Mo(110), with half a layer of O in threefold hollows (2×1), surface Mo atom (bonded to O and 10 Mo, and to S of the adsorbate; 1.1 Å below the adsorbate-free surface's top heavy atom) beside reacted BuSH (split into C4H9S (on Mo) and H (on Mo)), coverage 0.89 per nm² by r2SCAN ΔSCF on r2SCAN+rVV10 geometries (remark: its lab check passed, but had no case like this; other products may be lower) → binding energy of the Mo 3d5/2 photoemission line (zero at the Fermi level, calibrated using one measured line) 228.12 eV, XPS chemical shift of Mo 3d5/2 from the substrate component 0.22 eV, Mo 3d5/2 CLS in the initial-state approximation, relative to the substrate peak 0.33 eV, relaxation contribution to the Mo 3d5/2 chemical shift with respect to the substrate peak -0.11 eV